Task: estimate the r2SCAN+rVV10//rev-vdW-DF2 result for CH2CHCH2 adsorbed on Si-terminated IrSi(011) (b < a < c) precovered with 5.1 Cl nm⁻² (1.57 nm² cell) (remark: the same calculation in rev-vdW-DF2 missed its lab check on clean surfaces).
Answer: ΔE_form (ref. CH4(g) and H2(g)) 2.94 eV and ΔE_ads relative to the clean surface (positive = weaker adsorption) 1.03 eV

Q: What does HSE06 give for a substitutional fluorine impurity (F_O) in an amorphous oxide of In and Ga in the atomic ratio 3:1 (at an O site originally bonded to Ga at 1.85 Å, In at 2.17 Å, In at 2.31 Å, In at 2.32 Å, Fermi level at the conduction band minimum, against ½F2 and ½O2) (remark: a learned potential made the glass; not checked against measurements; one site in one model)?
A: The charged-state formation energy (q = +1) is -0.80 eV.

Task: estimate the optB88-vdW//rev-vdW-DF2 result for Rh(CH2CHCH2)* on Al/Rh-terminated RhAl(110) precovered with 3.0 Cl*/nm² (1.01 nm² cell) (remark: the same calculation in rev-vdW-DF2 missed its lab check on clean surfaces; the layer rearranges into a higher form than its reference, and a lower one may exist).
Answer: formation energy referenced to solid Rh and gas-phase CH4 and H2 2.88 eV and ΔE_ads relative to the clean surface (positive = weaker adsorption) 0.03 eV

Q: What does optB88-vdW//rev-vdW-DF2 give for Al(dmap)Cl adsorbed on Al-terminated NiAl(100) (dmap: 1-dimethylamino-2-propoxide) (remark: the same calculation in rev-vdW-DF2 missed its lab check)?
A: The formation energy w.r.t. solid Al and CH4, H2O, NH3, HCl and H2 gases is -0.60 eV.

Task: estimate the RPBE//rev-vdW-DF2 result for HCOO* on Ru(0001) bearing 3.1 pre-adsorbed N,N′-dimethylacetamidinate (Me-amd) ligands per nm² (1.59 nm² cell, Me-amd: N,N'-dimethylacetamidinate) (remark: the same calculation in rev-vdW-DF2 missed its lab check on clean surfaces).
Answer: E_f [H2O(g)/CH4(g)/H2(g) reference] 2.83 eV

Task: estimate the DD-PBE0 result for N on O's site in amorphous In-Zn oxide (In:Zn = 5:1) (at an O site originally bonded to In at 2.04 Å, In at 2.07 Å, In at 2.11 Å, Fermi level at the conduction band minimum, against ½N2 and ½O2) (remark: a learned potential made the glass; not checked against measurements, and a related check on crystals missed; one site in one model; includes a lasting rearrangement of the glass).
Answer: charged-state formation energy (q = -1) 4.54 eV

Task: estimate the HSE06 result for interstitial H near the interface of SiO2 with GaN of either polarity (1.6 Å into the amorphous SiO2 from interface 1, the Ga face, (0001), of GaN against SiO2, bonded to 1 O at charge +1, bonded to 1 Ga at charge -1, Fermi level at the VBM of GaN, against H2 molecules) (remark: one site in one model; the H stays a proton, with its electrons on the stack's own atoms; not checked against measurements).
Answer: ΔH_f (q = 0) 0.52 eV

Task: estimate the HISS result for a Si vacancy near the interface of a HfO2/SiO2 bilayer on Si0.75Ge0.25(001) strained to match Si (1.6 Å into the Si0.75Ge0.25 from interface 4, the lower (001) face of Si0.75Ge0.25 against SiO2, at a site bonded to 4 Si, Fermi level at the VBM of Si0.75Ge0.25, against Si) (remark: one site in one model; includes a wider rearrangement of the stack; not converged with the cell's size; not checked against measurements).
Answer: ΔH_f (q = 0) 2.90 eV

Q: What does DD-PBE0 give for one excess H₂O, molecular or hydrolysed into two hydroxyls, in a-InGaO (In:Ga = 2:1) (mean over sites beside voids, Fermi level at the conduction band minimum, against water vapour) (remark: a learned potential made the glass; not checked against measurements, and a related check on crystals missed; without dispersion)?
A: The ΔH_f, charge 0, as a pair of hydroxyls is -0.89 eV and the ΔE_f, charge 0, non-dissociated molecule is -0.27 eV.

Task: estimate the r2SCAN+rVV10//rev-vdW-DF2 result for atomic H adsorbed on Si-terminated MnP-type RhSi(011) (axes b < a < c) precovered with 8.8 I per nm² (1.58 nm² cell) (remark: the same calculation in rev-vdW-DF2 missed its lab check on clean surfaces).
Answer: E_f [reference species: H2(g)] -0.29 eV and ΔE_ads relative to the clean surface (positive = weaker adsorption) 0.08 eV

Task: estimate the optB88-vdW//rev-vdW-DF2 result for Al(N(CH3)2)Cp adsorbed on Al/Cu-terminated θ-CuAl2(101) (remark: the same calculation in rev-vdW-DF2 missed its lab check).
Answer: formation energy relative to Al(s), CH4(g), NH3(g) and H2(g) 5.60 eV

Task: estimate the HISS result for interstitial oxygen near the interfaces of a ZrO2/SiO2 bilayer dielectric on Si(001) (0.2 Å into the amorphous SiO2 from interface 3, the second interface of SiO2 with ZrO2, bonded to 1 O + 2 Zr at charge 0, bonded to 2 Zr at charge -2, Fermi level at the VBM of Si, against O2 molecules) (remark: one site in one model; the defect moves or rebonds away from this site; not converged with the cell's size; its depth differs with its charge; not checked against measurements).
Answer: ΔH_f (q = -1) 0.96 eV and ΔH_f (q = -2) -0.37 eV